Calculated properties

We ran LAK on r2SCAN geometries on an O atom (bonded to 2 Ga and 1 Zn; to 2 Ga and 2 Zn without the defect; 2.25 Å from the defect) at an O vacancy holding one H (charge -1; as H on metal; the missing O was bonded to 2 Ga and 2 Zn; nearest metals Ga at 1.8 Å, Zn at 2.2 Å, Ga at 2.4 Å, Zn at 3.3 Å and Ga at 3.6 Å) in amorphous indium gallium zinc oxide with an atomic ratio of In:Ga:Zn = 1:3:2 (remark: such values missed their lab check; a learned potential made the glass; metals trap two of the electrons, and in HSE06 such forms are almost never as stable as charge +1) and found that its electric quadrupole coupling constant C_Q of the O-17 nucleus is 5.42 MHz.
We ran TASK on near-interface O interstitial in the m-HfO₂(001)/a-SiO₂ stack (2.1 Å into the monoclinic HfO2 from interface 1, bonded to 1 O at charge +2, bonded to 1 Hf + 2 Si at charge -2) (remark: one site in one model; a metastable level in HSE06; includes a wider rearrangement of the stack; the defect moves or rebonds away from this site; not converged with the cell's size; its depth differs with its charge; the same calculation in HSE06 missed its lab check) and found that its thermodynamic transition level ε(+1/0) referenced to the valence band maximum of monoclinic HfO₂ is 0.39 eV.
We ran harmonic transition-state theory on RPBE//rev-vdW-DF2 on Ru(dmbd)(CO)₃* → Ru(CH₃C(CH₂)C(CH₂)CH₂)(CO)₃* + H* on Ru(10-15) at 5.9 CO per nm² precoverage (1.69 nm² cell, dmbd: 2,3-dimethylbutadiene) (remark: may be too fast, as any rise to the separated fragments isn't counted) and found that its log₁₀ of the forward rate constant kf (s⁻¹) at 200 °C is 8.9, its log₁₀ of the forward rate constant kf (s⁻¹) at 300 °C is 9.5 and its log₁₀ of the forward rate constant kf (s⁻¹) at 400 °C is 9.9.
We ran CCSD(T)//ωB97X-D3(BJ) on the gas-phase dissociation YH(OEt)2 → YH(OEt) + OEt (remark: not checked against measurements; a structure keeps a stray imaginary mode) and found that its BDE at 0 K is 5.04 eV.
We ran r2SCAN+rVV10//rev-vdW-DF2 on C/NbSi₂(10-12) (adatom, Si-terminated surface, preadsorbed O at 11.7 nm⁻²) (1.53 nm² of surface per periodic cell) (remark: the same calculation in rev-vdW-DF2 missed its lab check on clean surfaces; the surface itself rearranges; the layer has a lower arrangement that the search missed; may include a further rebuilding of the surface) and found that its E_f (vs. CH₄(g), H₂(g)) is 2.10 eV and its change in adsorption energy relative to the clean surface (positive = weaker binding) is 0.09 eV.
When the gas-phase oxidative addition Rh(EtCp) + GeH4 → RhH(EtCp)(GeH3) is calculated with ωB97X-D3(BJ) (remark: a species has a lower isomer), the ΔrS(298 K, 1 bar) is -162.9 J/(mol K) and the change in zero-point energy on reaction is 8.1 kJ/mol.
We ran r2SCAN+rVV10 on one H2O molecule in amorphous MgSiO3 (at one cell's lowest site, centred 2.4 Å from the nearest atom of the undisturbed glass, closest contact H to O 1.79 Å, at rest) (remark: a learned potential made the glass; for the intact gas, which may also react with the glass) and found that its q_Bader(molecule) is -0.03 e, its largest bond distance within the molecule is 0.990 Å, its maximum atomic displacement of the glass is 0.21 Å and its strain energy of the glass network is 0.44 eV.
When a S–Ga defect pair (S_O–Ga_Si) in α-quartz SiO₂ (space group #154) (charge 0, spin 1/2, about C1 symmetry, nucleus: O with 2 Si at 1.61 to 1.62 Å, 3.07 Å from the atom with the most spin) is calculated with DFT-HSE06, the ¹⁷O Fermi contact term is -3.65 MHz, the ¹⁷O dipolar hyperfine coupling T (A∥ = a_iso + 2T) is -1.57 MHz, the eQV_zz/h at the ¹⁷O nucleus is -5.53 MHz, the quadrupolar asymmetry parameter ηQ is 0.15, the spin density integrated over the atom's Voronoi cell is 0.009 electrons and the integrated p spin density inside the atomic PAW sphere is 0.006 electrons.
We ran HSE06-D3(BJ) on r2SCAN+rVV10 geometries on one Br atom on free-standing monolayer h-BN with a four-atom hole (one N and its three neighbours) whose 6 rim atoms each carry one H (remark: r2SCAN+rVV10 missed the one such barrier measured; partly strain, at r2SCAN+rVV10's lattice constant) and found that its TS energy for crossing the sheet (free-atom reference) is 1.33 eV, its saddle-point energy for passage through the sheet, referenced to ½ Br₂ is 2.48 eV and its relative energy of the penetration transition state, pristine-sheet adatom reference is 1.76 eV.
When Sb2Te3 (space group R-3m) (tetradymite structure, in tension along [0001], other stresses relaxed) is calculated with r2SCAN+rVV10, the transverse strain along [2-1-10] at 1% tensile strain is -0.2 %, the transverse strain along [2-1-10] at 2.5% tensile strain is -0.4 %, the transverse strain along [2-1-10] at 5% tensile strain is -0.7 %, the transverse strain along [2-1-10] at 7.5% tensile strain is -0.9 %, the transverse strain along [2-1-10] at 8.8% tensile strain is -1.0 % and the transverse strain along [2-1-10] at 10% tensile strain is -1.0 %.
When polar orthorhombic (Pca21) ZrO2 with Ba on 3.12% of the cation sites and W on 3.12% of the cation sites (stress-free, one quasi-random Zr30BaWO64 cell, single domain, axis 1 the long one and 3 along the polarization as counted from fluorite) is calculated with DFT-PBEsol (remark: not checked against measurements), the elastic stiffness coefficient c11 (Voigt notation) is 305 GPa, the elastic stiffness coefficient c22 (Voigt notation) is 350 GPa, the elastic stiffness coefficient c33 (Voigt notation) is 328 GPa, the elastic stiffness coefficient c23 (Voigt notation) is 124 GPa, the elastic stiffness coefficient c13 (Voigt notation) is 93 GPa and the elastic stiffness coefficient c12 (Voigt notation) is 126 GPa.
When vanadium substituting for Ti in C1 N1 Ti2 (space group #141) (ordered phase of the alloy) is calculated with DFT-r2SCAN (remark: not checked against measurements), the heat of solution of vanadium (references: bulk V and bulk Ti) is 1.33 eV.
When thermal ALD of Ti₅Si₃ on Si/Ti-terminated Ti₅Si₃(0001) using Ti(CH₃)Cl₃, SiHCl₃ and H₂ in sequence (doses: 10 Pa for 2 s then 100 Pa for 10 s then 100 Pa for 10 s, with 5 s purges) is calculated with a mean-field microkinetic model on optB88-vdW//rev-vdW-DF2 (worse than guessing on published processes) (remark: this model missed its lab check; growth from the precursor alone may be false; the model has no sink for the precursor's carbon, so any that stays limits growth; some by-products' volatility is assumed; saturation is unsure, as dense layers rebuild the surface; etching, with solid TiC favoured; that may be false, as this functional puts deposition too far uphill), the net per-cycle Si growth at 300 °C is -0.29 atoms/nm² and the net per-cycle Ti growth at 300 °C is -0.49 atoms/nm².
We ran r2SCAN+rVV10 on an isolated slab with 8 metal-atom layers built from bulk P21/c Hf₀.₅Zr₀.₅O₂ in the (011) orientation (alternating Hf and Zr planes, 1 HCl adsorbed per 38 Å² cell on each surface) (remark: the same calculation in HSE06 missed its lab check; sensitive to the arrangement of H; the k-mesh can miss a band edge) and found that its IE from the bulk valence band edge (higher-E_vac face) is 8.03 eV and its ionisation potential from the bulk valence band maximum at the lower-vacuum-level face is 7.94 eV.
When Ge at the Σ11 (113)[1-10] symmetric tilt grain boundary in fcc Rh (one solute atom per 0.84 nm²) is calculated with RPBE (remark: only its sign in r2SCAN was checked against measurements), the solute-induced change in the work of separation per solute atom in the Rice-Wang model, lowest-energy site on either fracture surface (negative = embrittling) is -0.96 eV.
When a surface Zr atom (bonded to 6 O, and to N of the adsorbate; 1.5 Å below the adsorbate-free surface's top heavy atom) beside the adsorbed product of the step O-Zr(C5H5)(NMe2)2* + O3 → O-Zr(C5H5)(NMe2)(NMeCH2-OOOH)* (earlier: ZrCp(NMe2)3 binds at O-H and loses NMe2 as HNMe2) on hydroxylated monoclinic ZrO2(-111), with 4.5 bridging OH per nm² (coverage 0.75 per nm²) is calculated with r2SCAN on r2SCAN+rVV10 geometries (remark: the product may have lower forms), the Bader charge on Zr in the ground state is 2.63 e and the final-state Bader charge of Zr, including the core-hole charge is 2.67 e.